Be₂BPN₄ (I4̄, no. 82) by r²SCAN => orientationally averaged coefficient of linear thermal expansion αL at room temperature from fully quasiharmonic r²SCAN calculations 3.1 ppm/°C, proportion of the positive part of the thermal expansion coefficient α at room temperature cancelled by phonons with Grüneisen parameter γ < 0, from the r2SCAN functional 0.00 %
Au₂Ta₃C₂ (R3̄m, no. 166) by r²SCAN => orientationally averaged coefficient of linear thermal expansion αL at room temperature from fully quasiharmonic r²SCAN calculations 8.1 ppm/°C, proportion of the positive part of the thermal expansion coefficient α at room temperature cancelled by phonons with Grüneisen parameter γ < 0, from the r2SCAN functional 0.00 %, r²SCAN coefficient of thermal expansion along the direction of lowest expansion at room temperature 2.3 ppm/°C, maximum coefficient of linear thermal expansion in any direction at room temperature (r2SCAN) 17.9 ppm/°C
SnHgCs₂S₄ (P2₁/c, no. 14) by r2SCAN+rVV10 => orientationally averaged coefficient of linear thermal expansion αL at room temperature from fully quasiharmonic r²SCAN calculations 31.8 ppm/°C, proportion of the positive part of the thermal expansion coefficient α at room temperature cancelled by phonons with Grüneisen parameter γ < 0, from the r2SCAN functional 1 %
B33 TiNi (Cmcm) by r²SCAN => orientationally averaged coefficient of linear thermal expansion αL at room temperature from fully quasiharmonic r²SCAN calculations 10.4 ppm/°C, proportion of the positive part of the thermal expansion coefficient α at room temperature cancelled by phonons with Grüneisen parameter γ < 0, from the r2SCAN functional 0.00 % [lab value: TiNi (phase not stated): linear thermal expansion coefficient = 10 10⁻⁶/K (near-equiatomic alloy)]